Simulation summary

orthorhombic cobalt indium oxide CoInO₃ (Pnma, orthorhombic) by DFT (PBE) => bulk modulus B 195 GPa
orthorhombic molybdenum nickel boride MoNiB (Pnma, orthorhombic) by DFT (r2SCAN) => bulk modulus B 310 GPa
tetragonal GeNa₂O₄Zn (I4̄, tetragonal) by r²SCAN+rVV10 => bulk modulus B 70 GPa
Al(OH)F2 (I41/amd) by DFT (r2SCAN) => bulk modulus B 81 GPa
rhombohedral lithium vanadium oxide LiVO₃ (R3c, rhombohedral) by DFT (r2SCAN) => bulk modulus B 107 GPa
tetragonal tungsten chromium rhenium phosphide WCrReP (I4̄2m, tetragonal) by DFT (r2SCAN) => bulk modulus B 257 GPa
SnNb3S6 (P6322) by DFT (PBE) => bulk modulus B 61 GPa
tetragonal Mn-Ir-Au compound Mn₂IrAu₂ (I4/mmm, tetragonal) by DFT (r2SCAN) => bulk modulus B 155 GPa
triclinic Li₃O₄Sb (P1̄, triclinic) by DFT (r2SCAN) => bulk modulus B 64 GPa
chalcopyrite AgTe₂Tl, no spin by r²SCAN+rVV10 => bulk modulus B 41 GPa
rock-salt CdS (Fm3̄m, cubic) by r²SCAN+rVV10 => bulk modulus B 86 GPa [measured: CdS (P63mc): bulk modulus 59 GPa]
Ta4WPt2Ge (I4/mcm) by DFT (r2SCAN) => bulk modulus B 249 GPa
Hf2Pd (I4/mmm) by DFT (r2SCAN) => bulk modulus B 144 GPa
ferroelectric LiNbO₃ (R3c, rhombohedral) by DFT (r2SCAN) => bulk modulus B 117 GPa [measured: bulk modulus 112 GPa]
Al3BO6 (Pmn21) by r²SCAN+U => bulk modulus B 194 GPa
tetragonal palladium zirconium sulfide Pd₂ZrS₄ (I4₁/a, tetragonal) by DFT (r2SCAN) => bulk modulus B 118 GPa
cubic yttrium aluminum fluoride YAlF₆ (Fm3̄m, cubic), no spin by DFT (PBE) => bulk modulus B 91 GPa
orthorhombic CdO₃Se (Pnma, orthorhombic) by DFT (r2SCAN) => bulk modulus B 84 GPa
tetragonal O₅PV (P4/nmm, tetragonal) by r²SCAN+rVV10 => bulk modulus B 79 GPa
hexagonal B₂F₂O₃Pb (P6₃cm, hexagonal) by r²SCAN+rVV10 => bulk modulus B 84 GPa
orthorhombic BC₂MnV₂ (Cmcm, orthorhombic), no spin by DFT (PBE) => bulk modulus B 301 GPa
LiPaN2 (Fm-3m) by DFT (r2SCAN) => bulk modulus B 222 GPa
Re3SiAs6 (Fmm2) by r²SCAN+rVV10 => bulk modulus B 186 GPa
SrCaOs4As4 (Cmmm) by DFT (r2SCAN) => bulk modulus B 72 GPa
hexagonal beryllium aluminum boride BeAl₃B₅ (P6̄2m, hexagonal) by DFT (PBE) => bulk modulus B 164 GPa
Cs2Mg4GeSb2 (I4/mmm) by DFT (r2SCAN) => bulk modulus B 24 GPa
tetragonal Ca-Ir-Ga compound CaIr₄Ga₄ (P4/mmm, tetragonal) by DFT (r2SCAN) => bulk modulus B 160 GPa
rhombohedral ordered ZrSb₀.₅As₀.₅ (R3m, rhombohedral) by DFT (r2SCAN) => bulk modulus B 112 GPa
ScOs3B4 (P63/m) by DFT (r2SCAN) => bulk modulus B 302 GPa
tetragonal Ta-Os compound TaOs (P4/mmm, tetragonal) by DFT (r2SCAN) => bulk modulus B 303 GPa
hexagonal europium manganese silicide EuMnSi (P6₃/mmc, hexagonal) by DFT (r2SCAN) => bulk modulus B 51 GPa
cubic titanium molybdenum nitride TiMo₃N₃ (Pm3̄m, cubic) by DFT (r2SCAN) => bulk modulus B 329 GPa